Crystal	System	Functional	Remark	net W growth per cycle at 100 °C [atoms/nm²]	net W growth per cycle at 200 °C [atoms/nm²]
W((CH<sub>3</sub>)<sub>3</sub>CN)2(N(CH<sub>3</sub>)<sub>2</sub>)2/purge/N<sub>2</sub>H<sub>4</sub>/purge sequence for thermal ALD of W on W(110)	doses: 10 Pa for 2 s then 100 Pa for 10 s, with 5 s purges	a mean-field microkinetic model on optB88-vdW//rev-vdW-DF2 (worse than guessing on published processes)	this model missed its lab check; the model has no sink for the precursor's carbon, so any that stays limits growth; saturation is unsure, as dense layers rebuild the surface; no growth of W, with solid C favoured; that may be false, as this functional puts deposition too far uphill	0.00	0.00